PET-MAD-S 1.6 (machine-learned potential) gives Ag2SnSeTe2 (space group Cmc21) an incompressibility of 42 GPa. PET-MAD-S 1.6 (machine-learned potential) gives Fr2NaLi3P2 (space group Pm) an incompressibility of 21 GPa. DFT-PBEsol predicts that Mn3Au4 (space group I4/mmm) (remark: not the ground state) has an incompressibility of 130 GPa. PET-MAD-S 1.6 (machine-learned potential) gives SnGeSi4C4 (space group Cm) an incompressibility of 164 GPa. rVV10 predicts that YTeBr (space group Pmmn) has an incompressibility of 25 GPa. rVV10 gives Na2ReI6 (space group P-31m) (remark: not the ground state) an incompressibility of 12 GPa. vdW-DF3-opt2 predicts that AgCuSb (space group P4/nmm) has an incompressibility of 87 GPa. PET-MAD-S 1.6 (machine-learned potential) gives Zr2Sn (space group I4/mmm) an incompressibility of 107 GPa. SevenNet-0 (machine-learned potential) predicts that LuAlF6 (space group Fm-3m) has an incompressibility of 99 GPa. EAM (force field) gives Ta3WMo2 (space group Cmmm) an incompressibility of 233 GPa. MEAM (force field) predicts that Co2Cu5 (space group R-3m) has an incompressibility of 162 GPa. PET-MAD-S 1.6 (machine-learned potential) predicts that Sr6Hg4SnGe3 (space group C2) has an incompressibility of 37 GPa. PET-OMat-S (machine-learned potential) gives Fe6NiPtN2 (space group Fm-3m) an incompressibility of 159 GPa. PET-OMat-S (machine-learned potential) predicts that TaPd5Al4 (space group P4/mmm) has an incompressibility of 157 GPa. PET-OMat-S (machine-learned potential) gives AuCu4 (space group I4/mmm) an incompressibility of 140 GPa. PET-OMat-S (machine-learned potential) gives Zn5S2Te3 (space group I-4m2) an incompressibility of 51 GPa. PET-OMat-S (machine-learned potential) gives In2Ga6As3PSb4 (space group Fmm2) an incompressibility of 49 GPa. PET-OMAD-S (machine-learned potential) gives Ca3Zn2Ge4 (space group C2/m) an incompressibility of 57 GPa. PET-OMAD-S (machine-learned potential) predicts that SnSiGe2C (space group Cm) has an incompressibility of 88 GPa. MACE-MPA-0 (machine-learned potential) predicts that HfPTe (space group Immm) has an incompressibility of 55 GPa. Stillinger-Weber (force field) gives Hg8SeS3Te4 (space group C2) an incompressibility of 51 GPa. DFT-PBEsol predicts that SrPd2ZnAl (space group I-4m2) has an incompressibility of 81 GPa. DFT-PBEsol predicts that Ba4SeTe3 (space group Cmmm) has an incompressibility of 34 GPa. EAM (force field) gives Pd3Cu2 (space group I4/mmm) an incompressibility of 158 GPa.